Calculated properties

RPBE//r2SCAN+rVV10 run on HfF4 (100) surface, ligand transfer F* + SiI4 → I* + SiFI3, which hands I to a top Hf atom (originally bonded to 6 F), 1.52 nm² cell (remark: not checked against measurements) finished: initial-state adsorption energy E_ads (negative values indicate binding) = 0.50 eV, reaction energy with products still adsorbed, relative to the separated reactants = 0.86 eV, energy change of reaction at infinite separation of reactants and products, using the lowest-energy form of the surface found = 0.11 eV
hybrid DFT (HSE06) run on anatase (TiO2), cobalt replacing titanium, charge -2, spin 3/2, about C2 symmetry, nucleus: Ti with 6 O at 1.83 to 2.00 Å, 3.76 Å from the atom with the most spin, mean of 2 alike (remark: hardly checked against measurements for such a metal) finished: isotropic hyperfine parameter a for ⁴⁷Ti = -0.26 MHz, ⁴⁷Ti anisotropic hyperfine coupling b (A∥ = a + 2b) = -0.15 MHz